Computed values

r2SCAN+rVV10//rev-vdW-DF2 gives the reaction Ru(C2H5)Cp(CO)2* + H* → Ru(C2H5)(CO)2* + CpH* on Ru(0001) (remark: the same calculation in rev-vdW-DF2 missed its lab check; only an estimate, as no saddle converged) an activation energy relative to the separately adsorbed reactants of 1.08 eV. rev-vdW-DF2 gives the reaction Mo((CH3)3CN)2* + O* → Mo(CH3C(CH2)(CH3)N)((CH3)3CN)* + OH* on Mo(111) (remark: this method missed its lab check) an activation energy relative to the separately adsorbed reactants of 0.98 eV. optB88-vdW//rev-vdW-DF2 predicts that the CH3NC(CH3)NCH* + O* → CH3NC(CH3)NC* + OH* step on the (111) surface of Cu (remark: the same calculation in rev-vdW-DF2 missed its lab check) has an activation energy relative to the separately adsorbed reactants of 0.80 eV. RPBE//rev-vdW-DF2 gives the CHCHCHCHCCHC* + O* → CCHCHCHCCHC* + OH* step on the (111) surface of Ir an activation energy relative to the separately adsorbed reactants of 1.51 eV.